Simulation summary

one Ne atom on free-standing monolayer h-BN with a four-atom hole (one N and its three neighbours) whose 6 rim atoms each carry one H, permeation TS; r2SCAN+rVV10; largest displacement of an atom of the sheet 0.19 Å; deformation energy of the sheet 0.08 eV; net spin moment 0.00 μB
a-GaZnO (Ga:Zn = 5:1), Ga atom (bonded to 5 O; 3.57 Å from the defect) at an O vacancy holding one H (charge -1; as H on metal; the missing O was bonded to 3 Ga; nearest metals Ga at 1.5 Å, Ga at 1.7 Å, Ga at 1.9 Å, Ga at 3.3 Å and Ga at 3.5 Å); HSE06 on r2SCAN geometries (remark: such values missed their lab check; a learned potential made the glass; metals trap two of the electrons, and in HSE06 such forms are almost never as stable as charge +1); quadrupole coupling C_Q of ⁷¹Ga -23.1 MHz
TiN(111), with a full layer of O in the places of the next N, and H on one O in three, N atom (in C2H8N, which has no bond to the surface; bonded to 2 H and 2 C; donating 2 H bonds to O) of reacted HNMe2 (turned into C2H8N (with H from the slab, with no bond to the surface)), coverage 1.08 per nm²; PBEsol ΔSCF on r2SCAN+rVV10 geometries (remark: its lab check passed, but had no case like this; an idealized termination; other products may be lower; the hole is probably overscreened in this small cell; a charge-transfer final state, so the main line may lie higher); core-level N 1s binding energy (from the Fermi level, calibrated to one measured line) 402.53 eV; core-level N 1s binding-energy shift (relative to the substrate's own line) 5.09 eV
cation-codoped polar orthorhombic HfO2 containing Al (6.25% of cation sites) and Nb (6.25% of cation sites), (001) film, 0% biaxial strain, one Hf28Al2Nb2O64 SQS; r²SCAN (remark: not checked against measurements); mean static permittivity (at fixed strain) 23.2; static permittivity normal to the film (at fixed strain) 24.8; mean optical permittivity 4.74; static permittivity along the long axis a (at fixed strain) 19.3; static permittivity along b (at fixed strain) 25.5; static permittivity along the polar axis c (at fixed strain) 24.8
O vacancy in the vicinity of the a-In3GaZn2O8/a-HfO2 interface, mixed Hf/Zn coordination (2 Hf, 1 Zn), 1.1 Å inside a-HfO2 from interface 1; TASK (remark: one site in one model; one charge is only metastable; a lower structure may be missing; the same calculation in HSE06 missed its lab check); transition level above valence band of amorphous In3GaZn2O8 (+2/0) 2.13 eV
the aqueous cleavage of the Si-N bond of SiF3-N(SiH3)2 (a cluster model of silicon nitride) by water (helped by HF), 3 further explicit waters, etchant at 1 mol/L, associative path; PBE0-D3(BJ)/SMD//B3LYP-D4 (remark: this method missed its lab check); Gibbs energy of the reactant complex relative to the separated reactants (25 °C) 34.2 kJ/mol; Gibbs energy of the first transition state relative to the separated reactants (Si-F forms and H transfer, 25 °C) 38.7 kJ/mol; Gibbs energy of the first intermediate relative to the separated reactants (adduct, 25 °C) -3.4 kJ/mol; Gibbs energy of the second transition state relative to the separated reactants (H transfer, 25 °C) 23.4 kJ/mol; Gibbs energy of the second intermediate relative to the separated reactants (adduct, 25 °C) 14.5 kJ/mol; Gibbs energy of the third transition state relative to the separated reactants (Si-O forms, 25 °C) 24.7 kJ/mol
the reaction BHF* → BH* + F* on Ir(211); rev-vdW-DF2 (remark: not checked against measurements); reaction energy (each species adsorbed separately) -0.17 eV
Si-C bond breaking in the Si(OH)3-CH2SiH3 model cluster for SiC or SiCO (etch species: HF2⁻, solvent: water), 1 further explicit water, etchant at 1 mol/L, associative path; ωB97M-V/SMD//B3LYP-D4 (remark: this method missed its lab check; with so few waters the separated reactants lie too high, so the etchant seems too reactive); electronic energy of the reactant complex relative to the separated reactants -54.8 kJ/mol; electronic energy of the first transition state relative to the separated reactants (Si-F forms) -9.5 kJ/mol; electronic energy of the intermediate relative to the separated reactants (adduct) -17.4 kJ/mol; electronic energy of the second transition state relative to the separated reactants (Si-C breaks and H transfer) 80.1 kJ/mol; electronic energy of the product complex relative to the separated reactants -131.4 kJ/mol
LiPtIn2 (No. 225), after r2SCAN structural relaxation; PBEsol + Boltzmann transport with a constant mean free path (remark: the same calculation in r2SCAN missed its lab check); apparent carrier density from the size of the mean Hall coefficient at 295 K 2.32 ×10²² cm⁻³; Hall mobility at 295 K per nm of mean free path 2.26 cm²/(V s)
a-HfO2/ML-WSe2, Hf atom (bonded to 7 O at 1.99 to 2.26 Å; 2.2 Å into the amorphous HfO2 from the interface) in a stack; HSE06 ΔSCF on HSE06+D3(BJ) geometries (remark: atoms' shifts narrowly missed their lab check; one small model of the interface; the frozen core made Hf's shifts 21% too large in test molecules); core-level Hf 4f binding-energy shift (relative to the mean line inside the amorphous HfO2) 0.06 eV
tetragonal BaTiO3(001) thin film (space group P4mm) with rhodium (001) top and bottom electrodes shorted together, 16 cation planes thick, ending in TiO2 below and BaO above, fcc Rh strained to fit the film, abrupt single-domain model, polarized toward the top interface; spin-polarized r2SCAN+rVV10 on geometries relaxed without spin (remark: the same calculation in HSE06 missed its lab check); electron barrier (interface that the polarization points away from) 0.44 eV; electron barrier (interface that the polarization points toward) 0.76 eV; hole barrier (interface that the polarization points away from) 1.79 eV; hole barrier (interface that the polarization points toward) 1.47 eV
hydrogen-terminated Si(001)-2×1 surface with SB steps in the rebonded configuration, reaction Si2H6(g) + H* → Si2H5* + H2(g) (exchange with a surface group; the molecule's Si atom gives one of its own H atoms to the leaving group, and takes the surface's) at a surface Si atom that is rebonded to a step, 4.73 nm² surface cell; ωB97M-V//r2SCAN+rVV10 with a CCSD(T) cluster correction (remark: not checked against measurements); adsorption energy before reaction (negative if bound) -0.51 eV; reaction energy (from the separated reactants to the separated products) -0.34 eV; reaction energy (from the separated reactants to the adsorbed products, before desorption) -0.42 eV; desorption energy of the gaseous product 0.08 eV
gaseous Ru(Me-amd)2(CO)2, name: dicarbonylbis(N,N'-dimethylacetamidinato)ruthenium; ωB97X-D3(BJ); smallest N-Ru-N angle 62 degrees; largest N-Ru-N angle 152 degrees
amorphous HfOF2 model, reaction Hf* + 4 F* + 3 HCl(g) → Hf vacancy + HfFCl3(g) + 3 HF(g) at a top Hf atom (originally bonded to 6 F), 1.39 nm² surface cell; RPBE//r2SCAN+rVV10 (remark: r2SCAN+rVV10 missed its lab check on which materials etch; one site of one small amorphous model); overall reaction energy per atom removed 1.42 eV
Lu3Pd2Ga9 (Immm), r2SCAN structure, axes a < b < c; LAK + Boltzmann transport with a constant mean free path (remark: the same calculation in r2SCAN missed its lab check; a component's sign depends on the scattering that is assumed); ordinary weak-field Hall coefficient at 295 K (negative if electron-like) (field along a) 6.72 ×10⁻¹⁰ m³/C; ordinary weak-field Hall coefficient at 295 K (negative if electron-like) (field along b) -3.68 ×10⁻¹⁰ m³/C; ordinary weak-field Hall coefficient at 295 K (negative if electron-like) (field along c) -0.394 ×10⁻¹⁰ m³/C; ordinary weak-field Hall coefficient at 295 K (negative if electron-like) (averaged over directions) 0.881 ×10⁻¹⁰ m³/C
NiAl (No. 221), free-standing (100) slab, 0.72 nm thick,, 5-atomic-layer slab, Al termination on both surfaces, ordered O overlayer adsorbed on the upper one at a coverage of 6.1 atoms/nm², 300 K, current ∥ [011]; r²SCAN (remark: not checked against measurements; for the clean film: a slightly lower magnetic state may exist); ratio to the clean film's ballistic conductance (along the same crystal direction) 0.726
HfF4(100) with one added HfF4 unit, reaction Hf* + F* + C2H6(g) → Hf(C2H5)* + HF(g) at the added Hf atom (originally bonded to 6 F), 1.52 nm² cell; ωB97M-V//r2SCAN+rVV10 (remark: not checked against measurements); reaction energy of the ligand's uptake 2.36 eV
a C dangling bond (backed by three Si) with added F near the interface of Al2O3 on 4H-SiC(0001), 1.1 Å into the 4H-SiC from interface 2, the C face, (000-1), of 4H-SiC against Al2O3; HSE06 (remark: one site in one model; the site was built around H, so may be tight; a lower structure may be missing; the passivant also bonds to other atoms; includes a wider rearrangement of the stack; not checked against measurements); binding energy (positive if bound) relative to interstitial F 4.8 Å into the 4H-SiC (Fermi level at mid-gap of 4H-SiC) 3.13 eV; binding energy (positive if bound) relative to interstitial F 4.8 Å into the 4H-SiC (Fermi level at the CBM of 4H-SiC) -0.01 eV
cyclo[CCHCHCHCH] adsorbed on Rh(111) precovered with 4.0 CO per nm², surface cell area 1.01 nm²; rev-vdW-DF2 (remark: this method missed its lab check on clean surfaces); formation energy (against CH4(g) and H2(g)) 4.64 eV; change in adsorption energy from the clean surface (positive if weaker) -0.16 eV
dissociation of Al(Me-amd)I2* to Al(Me-amd)I* and I* on Al/Co-terminated CoAl(110), Me-amd: N,N'-dimethylacetamidinate; harmonic transition-state theory on rev-vdW-DF2 (remark: this method missed its lab check on barriers; a bond is so stretched that an adsorbate may be little more than its pieces); log10 of the backward rate constant in s⁻¹ (300 °C, per site at unit coverages) 8.5
the gas-phase dissociation InH(OH)2 → InH(OH) + OH; CCSD(T)//ωB97X-D3(BJ) (remark: not checked against measurements); bond dissociation energy at 0 K 3.82 eV
dissociative (e,2e) reaction of gas-phase SOF3 leading to neutral SF3 and the O⁺ ion; ωB97M-V//ωB97X-D3(BJ) (remark: not checked against measurements); thermochemical threshold energy at 0 K 17.75 eV
the aqueous equilibrium [WO(O2)2(H2O)2] ⇌ [WO(O2)2(OH)(H2O)]⁻ + H⁺, ligand, in any protonation state: peroxide; DLPNO-CCSD(T)/CBS//B3LYP-D4 plus ωB97M-V/SMD solvation with no outer waters and a literature proton hydration energy (remark: the same calculation in ωB97M-V/SMD missed its lab check; the method's mean absolute error on like measurements is 4.4 log units); pKa at 25 °C -2.3
C2H2 adsorbed on the Si-terminated (10-11) surface of hexagonal MoSi2; optB88-vdW//rev-vdW-DF2 (remark: the same calculation in rev-vdW-DF2 missed its lab check); adsorption energy (negative if bound) -2.68 eV; formation energy (against CH4(g) and H2(g)) 1.75 eV